compound  space group  case  functional  remark  result
diffusion of the substitutional Mo–Ni-vacancy pair along the Σ3 (111)[1-10] STGB of CsCl-type NiAl  -  -  DFT (r2SCAN)  not checked against measurements; a lower path may exist  migration barrier (along [1-10]) 2.85 eV; migration barrier (along [11-2]) 2.85 eV; migration barrier in the easiest direction minus the bulk's 0.10 eV; migration barrier in the easiest direction minus the bulk's, plus the segregation energy -0.50 eV
thermal ALD of MoSi2 on Si-terminated hexagonal MoSi2(10-11) from MoCl5, then SiH3N(CH3)2  -  doses: 10 Pa for 2 s then 100 Pa for 10 s, with 5 s purges  a mean-field microkinetic model on optB88-vdW//rev-vdW-DF2 (worse than guessing on published processes)  this model missed its lab check; some by-products' volatility is assumed; saturation is unsure, as dense layers rebuild the surface; no growth of MoSi2; that may be false, as this functional puts deposition too far uphill; the amount may depend on the film's assumed reach  net Mo growth per cycle (200 °C) -0.084 atoms/nm²; net Si growth per cycle (200 °C) -0.17 atoms/nm²
3C-SiC(001)-2×1 with H on all other surface sites  -  reaction Cl* → Cl(g) (desorption of a radical) at a surface Si atom, neighbouring Si site occupied by H, cell area 1.52 nm²  RPBE//r²SCAN+rVV10  not checked against measurements  desorption energy 3.97 eV
otherwise bare InSb(110)  -  reaction C2H5* → C2H5(g) (desorption of a radical) at a surface In atom, nothing adsorbed on one neighboring Sb, simulation cell of 1.80 nm²  rev-vdW-DF2//r²SCAN+rVV10  not checked against measurements  desorption energy 1.06 eV
Al(C2H5)3* dissociation to Al(C2H5)2* and C2H5* on Al-precovered, Al-terminated Al3Ti(110) (17.1 added atoms/nm²)  -  cell cross-section 1.4 nm^2  harmonic transition-state theory on r²SCAN+rVV10//rev-vdW-DF2  the same calculation in rev-vdW-DF2 missed its lab check on clean surfaces' barriers; the surface itself rearranges; may be too fast, as any rise to the separated fragments isn't counted  log10 of the forward rate constant in s⁻¹ (200 °C) 9.2; log10 of the forward rate constant in s⁻¹ (300 °C) 9.9; log10 of the forward rate constant in s⁻¹ (400 °C) 10.3; log10 of the reaction probability per collision from the gas (300 °C) -0.3
CuInP2S6-type monolayer of CuBiP2S6 at the transition state of uniform reversal with its dipole like the polar form's  -  polar state with its dipole up, applied field given as D/ε0, vertical, positive upward, ions clamped  DFT (PBEsol)  not checked against measurements  energy relative to its polar form at -2 V/nm 155.98 meV per 10-atom cell; energy relative to its polar form at -1 V/nm 159.21 meV per 10-atom cell; energy relative to its polar form at -0.4 V/nm 161.23 meV per 10-atom cell; energy relative to its polar form at 0 V/nm 162.61 meV per 10-atom cell; energy relative to its polar form at 0.4 V/nm 164.01 meV per 10-atom cell; energy relative to its polar form at 1 V/nm 166.17 meV per 10-atom cell
hexagonal La2O3  P-3m1  Al on La's site next to a vacancy of O, charge +1, at a 6-fold site of O, C1 but nearly Cs symmetry, local vibrational mode: the highest of 4  DFT (r2SCAN)  its lab check passed, but had no case like this  harmonic wavenumber 668 cm-1
SiGe (space group F-43m) doped with Mn to 1.5×10²¹ cm⁻³ (6.25% substitution of Ge)  -  ordered alloy, periodically repeated neutral dopants, lattice constants fixed at the undoped r2SCAN values, no SOC  DFT (r2SCAN)  not checked against measurements; its carriers are neither clearly free nor bound; the valence band edge is ill-defined  shift on doping of the lowest level into which the valence band edge splits (majority spin) -0.603 eV; spectral weight of the lowest level into which the valence band edge splits (majority spin) 38 %; shift on doping of the second-lowest level into which the valence band edge splits (majority spin) 0.807 eV; spectral weight of the second-lowest level into which the valence band edge splits (majority spin) 57 %